Computed values

Ru3Ni (space group Cmc2_1, orthorhombic) by PBE (remark: without LO-TO splitting) → highest optical phonon frequency at Γ 257 cm⁻¹
InGa2Bi3 (space group I-4m2, tetragonal) by PBE (remark: without LO-TO splitting) → highest optical phonon frequency at Γ 175 cm⁻¹
ordered PdTe0.5Se1.5 (space group P2_1, monoclinic) by PBEsol (remark: without LO-TO splitting) → highest optical phonon frequency at Γ 193 cm⁻¹
ordered NiGe0.5Si0.5 (space group Pmn2_1, orthorhombic) by PET-OMat-S (machine-learned potential) (remark: without LO-TO splitting) → highest optical phonon frequency at Γ 383 cm⁻¹
TiAsCl (space group P3m1) by r2SCAN+rVV10 (remark: without LO-TO splitting) → highest optical phonon frequency at Γ 328 cm⁻¹
ordered Hg0.5Zn0.5S0.75Se0.25 (space group P3m1, trigonal) by PET-MAD-S 1.6 (machine-learned potential) (remark: without LO-TO splitting) → highest optical phonon frequency at Γ 315 cm⁻¹
Bi3SbS2Te4 (space group Cm, monoclinic) by SevenNet-0+D3(BJ) (machine-learned potential) (remark: without LO-TO splitting) → highest optical phonon frequency at Γ 218 cm⁻¹
Ga2AlAsSb2 (space group Imm2) by PET-OMat-S+D3(BJ) (machine-learned potential) (remark: without LO-TO splitting) → highest optical phonon frequency at Γ 342 cm⁻¹
TiCoCuAl (space group Pmm2, orthorhombic) by SevenNet-l3i5 (machine-learned potential) (remark: without LO-TO splitting) → highest optical phonon frequency at Γ 370 cm⁻¹
InAlAsBi (space group R3m, rhombohedral) by PET-OMAD-S (machine-learned potential) (remark: without LO-TO splitting) → highest optical phonon frequency at Γ 330 cm⁻¹
MnPdNiAl (space group P4mm, tetragonal) by PET-OMat-S (machine-learned potential) (remark: without LO-TO splitting) → highest optical phonon frequency at Γ 305 cm⁻¹
ScInO3 (space group R-3, rhombohedral) by r2SCAN+rVV10 (remark: without LO-TO splitting) → highest optical phonon frequency at Γ 638 cm⁻¹
NbSeSBr2 (space group P-1, triclinic) by PET-OMat-S+D3(BJ) (machine-learned potential) (remark: without LO-TO splitting) → highest optical phonon frequency at Γ 467 cm⁻¹
Hf2WTiC4 (space group C2/m) by MACE-MPA-0 (machine-learned potential) (remark: without LO-TO splitting) → highest optical phonon frequency at Γ 703 cm⁻¹
In2GaAsSb2 (space group Imm2) by PBEsol (remark: without LO-TO splitting) → highest optical phonon frequency at Γ 156 cm⁻¹
PbHgSe2 (space group R3m, rhombohedral) by LDA (remark: without LO-TO splitting) → highest optical phonon frequency at Γ 180 cm⁻¹
ordered SnSi1.5Ge0.5C2 (space group P3m1, trigonal) by PET-OMat-S (machine-learned potential) (remark: without LO-TO splitting) → highest optical phonon frequency at Γ 792 cm⁻¹
MnFeGe4 (space group I422) by PBEsol (remark: without LO-TO splitting) → highest optical phonon frequency at Γ 334 cm⁻¹
Ga4AlN3P2 (space group R3m, rhombohedral) by MACE-MPA-0 (machine-learned potential) (remark: without LO-TO splitting) → highest optical phonon frequency at Γ 640 cm⁻¹
ScCdInO4 (space group R3m, rhombohedral) by SevenNet-l3i5+D3(BJ) (machine-learned potential) (remark: without LO-TO splitting) → highest optical phonon frequency at Γ 577 cm⁻¹
VSiC2 (space group R3m) by PBEsol (remark: without LO-TO splitting) → highest optical phonon frequency at Γ 770 cm⁻¹
TaNbTe8 (space group P422) by PBE (remark: without LO-TO splitting) → highest optical phonon frequency at Γ 209 cm⁻¹
ZrPtS2Se2 (space group Pm, monoclinic) by PBE+D3(BJ) (remark: without LO-TO splitting) → highest optical phonon frequency at Γ 337 cm⁻¹
AgInSn (space group Cm, monoclinic) by PET-OMat-S (machine-learned potential) (remark: without LO-TO splitting) → highest optical phonon frequency at Γ 97 cm⁻¹
MoSi3C4 (space group P3m1, trigonal) by PET-OMAD-S (machine-learned potential) (remark: without LO-TO splitting) → highest optical phonon frequency at Γ 840 cm⁻¹
MgAgN (space group Pnma, orthorhombic) by PET-OMAD-S (machine-learned potential) (remark: without LO-TO splitting) → highest optical phonon frequency at Γ 459 cm⁻¹
Co3Ag (space group Pmmn, orthorhombic) by EAM (force field) (remark: without LO-TO splitting) → highest optical phonon frequency at Γ 275 cm⁻¹
NiCuAl2 (space group P4/mmm, tetragonal) by LDA (remark: without LO-TO splitting) → highest optical phonon frequency at Γ 371 cm⁻¹
KLaC2O6 (space group Cm, monoclinic) by PBEsol (remark: without LO-TO splitting) → highest optical phonon frequency at Γ 1627 cm⁻¹
Ga2Al2SiO8 (space group C2/m, monoclinic) by PBEsol (remark: without LO-TO splitting) → highest optical phonon frequency at Γ 900 cm⁻¹
ordered RuGe0.5Si0.5 (space group P2_1, monoclinic) by PBE (remark: without LO-TO splitting) → highest optical phonon frequency at Γ 419 cm⁻¹
ordered Cd0.5Zn0.5Se0.75Te0.25 (space group Cm, monoclinic) by PET-OMAD-S (machine-learned potential) (remark: without LO-TO splitting) → highest optical phonon frequency at Γ 195 cm⁻¹